Calculated properties

Within rev-vdW-DF2, an atomic Ti overlayer on the Al-terminated γ-TiAl(110) surface (slab area 1.37 × 10⁻¹⁴ cm² per cell) (remark: lies above a mixture of thinner and denser layers in rev-vdW-DF2) is found to have a work function at a coverage of 4.4 per nm² of 3.67 eV, an average QTAIM (Bader) charge per adsorbate at 4.4 nm⁻² of 0.42 e, a work function at a coverage of 11.7 per nm² of 3.62 eV, an average QTAIM (Bader) charge per adsorbate at 11.7 nm⁻² of 0.26 e, a work function at a coverage of 13.1 per nm² of 3.69 eV and a work function at a coverage of 16.1 per nm² of 3.56 eV.

A free-standing (0001) nanofilm (thickness 1.01 nm) of hexagonal TaN (tantalum nitride) (P-6m2, hexagonal) (7-layer slab, Ta-terminated on both sides) was studied in RPBE on rescaled r²SCAN geometries (remark: this method missed its lab check on elements' work functions), where its work function Φ equals 4.93 eV.

a hexagonal MoSi₂(10-11) slab with a layer of F adatoms on its Si-terminated surface (slab area 1.07 × 10⁻¹⁴ cm² per cell) was studied in rev-vdW-DF2 (remark: the surface itself rearranges), where its work function at a coverage of 3.7 per nm² equals 5.46 eV, its average QTAIM (Bader) charge per adsorbate at 3.7 nm⁻² equals -0.86 e, its work function at a coverage of 7.5 per nm² equals 5.91 eV, its average QTAIM (Bader) charge per adsorbate at 7.5 nm⁻² equals -0.85 e, its work function at a coverage of 11.2 per nm² equals 6.52 eV and its average QTAIM (Bader) charge per adsorbate at 11.2 nm⁻² equals -0.85 e.

Within rev-vdW-DF2, C5H5 adsorbed on Mo(111) (slab area 1.2 × 10⁻¹⁴ cm² per cell) (remark: a forced packing, past saturation) is found to have a work function at a coverage of 5.0 per nm² of 4.14 eV, an average QTAIM (Bader) charge per adsorbate at 5.0 nm⁻² of -0.55 e, a work function at a coverage of 5.8 per nm² of 2.95 eV and an average QTAIM (Bader) charge per adsorbate at 5.8 nm⁻² of -1.31 e.

pseudomorphic Ru/Rh(100) (θ = 1 ML) was studied in r²SCAN+rVV10, where its Φ equals 5.14 eV, its shortest distance between the first layer and substrate Rh atoms equals 2.60 Å, its Bader charge per atom in the first layer equals 0.06 e, its unsigned Hirshfeld spin moment per atom in the outermost layer equals 0.64 μB and its top-layer d-band center, ε_d − E_F equals -1.47 eV.

Within r²SCAN+rVV10, pseudomorphic Ti/Ir(111) (3 ML film) is found to have a Φ of 4.45 eV, a shortest distance between the first layer and substrate Ir atoms of 2.70 Å, an unsigned Hirshfeld spin moment per atom in the outermost layer of 0.97 μB and a top-layer d-band center, ε_d − E_F of 1.35 eV.

Within rev-vdW-DF2, an adlayer of atomic Al on Al/Ni-terminated NiAl(110) (0.94 nm² cell) (remark: lies above a mixture of thinner and denser layers in rev-vdW-DF2) is found to have a work function at a coverage of 10.7 per nm² of 4.60 eV and an average QTAIM (Bader) charge per adsorbate at 10.7 nm⁻² of 0.35 e.

Within r²SCAN+rVV10, pseudomorphic Re/Rh(111) (2 ML film) (remark: the slab's magnetism may be an artefact) is found to have a Φ of 5.26 eV, a shortest distance between the first layer and substrate Rh atoms of 2.69 Å, a Bader charge per atom in the first layer of 0.24 e, an unsigned Hirshfeld spin moment per atom in the outermost layer of 0.00 μB and a top-layer d-band center, ε_d − E_F of -0.61 eV.

Al(110) + 1.1 N/nm² (adsorbed on the bare surface) (periodic surface cell, 0.90 nm² in area) was studied in rev-vdW-DF2//r²SCAN+rVV10 (remark: r2SCAN+rVV10 missed its lab check on level shifts), where its Φ equals 4.22 eV and its work function change upon surface modification equals -0.04 eV.

A free-standing (110) nanofilm (thickness 1 nm) of cubic CoAl (cobalt aluminide) (Pm-3m, cubic) (5 monolayers) was studied in RPBE on rescaled PBEsol geometries (remark: this method missed its lab check on elements' work functions), where its work function Φ equals 4.72 eV.

surface-bound CH₃O on the (111) facet of platinum (slab area 1.29 × 10⁻¹⁴ cm² per cell) was studied in rev-vdW-DF2, where its work function at a coverage of 6.2 per nm² equals 4.70 eV, its average QTAIM (Bader) charge per adsorbate at 6.2 nm⁻² equals -0.33 e, its work function at a coverage of 7.8 per nm² equals 4.61 eV, its average QTAIM (Bader) charge per adsorbate at 7.8 nm⁻² equals -0.35 e, its work function at a coverage of 8.6 per nm² equals 4.59 eV and its average QTAIM (Bader) charge per adsorbate at 8.6 nm⁻² equals -0.32 e.

Within rev-vdW-DF2, the C₆H₆ adlayer on the Mo/N-terminated β-Mo₂N(001) surface (slab area 1.08 × 10⁻¹⁴ cm² per cell) (remark: at best metastable in rev-vdW-DF2; a forced packing, past saturation) is found to have a work function at a coverage of 3.7 per nm² of 3.53 eV and an average QTAIM (Bader) charge per adsorbate at 3.7 nm⁻² of -0.71 e.

Within r²SCAN+rVV10, pseudomorphic Ti on Rh(100) (2 monolayers) is found to have a Φ of 4.29 eV, a shortest distance between the first layer and substrate Rh atoms of 2.73 Å, an unsigned Hirshfeld spin moment per atom in the outermost layer of 1.14 μB and a top-layer d-band center, ε_d − E_F of 1.50 eV.

one Sb atom on free-standing graphene with a divacancy whose 4 rim atoms are each terminated by one H (landing site, 74 atoms in the sheet supercell) was studied in r²SCAN+rVV10, where its work function on the side with the atom equals 4.12 eV.

Within DFT-r2SCAN, a free-standing (110) nanofilm (thickness 0.23 nm) of tetragonal WSi₂ (tungsten disilicide) (I4/mmm, tetragonal) (1 monolayer) (remark: this method missed its lab check on elements' work functions; magnetic here, unlike the bulk, perhaps spuriously) is found to have a work function Φ of 4.75 eV.

Within RPBE//r²SCAN+rVV10, Br/NiSi(010) (coverage 14.2 atoms nm⁻², clean starting surface, Pnma cell with b shortest) (periodic surface cell, 1.13 nm² in area) (remark: a rebuilt layer, which a real surface needn't reach; the starting surface has a lower form) is found to have a Φ of 5.48 eV and a work function change upon surface modification of 0.93 eV.

pseudomorphic Pb on Zr(0001) (3 monolayers) was studied in r²SCAN+rVV10 (remark: the slab's magnetism may be an artefact), where its Φ equals 3.81 eV, its shortest distance between the first layer and substrate Zr atoms equals 3.22 Å and its unsigned Hirshfeld spin moment per atom in the outermost layer equals 0.00 μB.

surface-bound SiH on the (10-11) facet of ruthenium (slab area 0.93 × 10⁻¹⁴ cm² per cell) was studied in rev-vdW-DF2, where its work function at a coverage of 8.6 per nm² equals 4.75 eV, its average QTAIM (Bader) charge per adsorbate at 8.6 nm⁻² equals 0.44 e, its work function at a coverage of 9.7 per nm² equals 4.55 eV, its average QTAIM (Bader) charge per adsorbate at 9.7 nm⁻² equals 0.47 e, its work function at a coverage of 11.9 per nm² equals 4.26 eV and its average QTAIM (Bader) charge per adsorbate at 11.9 nm⁻² equals 0.49 e.

A free-standing (100) nanofilm (thickness 1.15 nm) of cubic ZrN (zirconium nitride) (Fm-3m, cubic) (5 monolayers) was studied in PBEsol on rescaled r²SCAN geometries (remark: this method missed its lab check on elements' work functions), where its work function Φ equals 2.39 eV.

Cu(100) + 7.9 I/nm² (adsorbed on the bare surface) (periodic surface cell, 1.01 nm² in area) was studied in r²SCAN+rVV10 (remark: a rebuilt layer, which a real surface needn't reach; this method missed its lab check on level shifts), where its Φ equals 5.07 eV and its work function change upon surface modification equals 0.48 eV.

Within r²SCAN+rVV10, pseudomorphic Al on Rh(111) (1 monolayer) (remark: the slab's magnetism may be an artefact) is found to have a Φ of 4.51 eV, a shortest distance between the first layer and substrate Rh atoms of 2.56 Å, a Bader charge per atom in the first layer of 1.08 e and an unsigned Hirshfeld spin moment per atom in the outermost layer of 0.00 μB.

Within rev-vdW-DF2, an adlayer of N(CH3)2 on Al/Sc-terminated Al3Sc(111) (1.16 nm² cell) (remark: the surface itself rearranges; at best metastable in rev-vdW-DF2; may be far too high, as forms that rebuild the surface were set aside) is found to have a work function at a coverage of 6.9 per nm² of 3.06 eV and an average QTAIM (Bader) charge per adsorbate at 6.9 nm⁻² of -0.73 e.

an adlayer of Cp on Si/Ti-terminated C54-TiSi2(131) (axes a < b < c) (slab area 1.11 × 10⁻¹⁴ cm² per cell) was studied in rev-vdW-DF2, where its work function at a coverage of 3.6 per nm² equals 4.11 eV and its average QTAIM (Bader) charge per adsorbate at 3.6 nm⁻² equals -0.53 e.

A full inhibitor layer of butylphosphonic acid (bound by BuPO3H2 → BuPO3H2*) on TiN(111), with a full layer of O in the places of the next N, and H on one O in three (1.62 nm² cell, 4.9 molecules per nm²) was studied in r²SCAN+rVV10 (remark: some protons have moved), where its Φ equals 3.15 eV.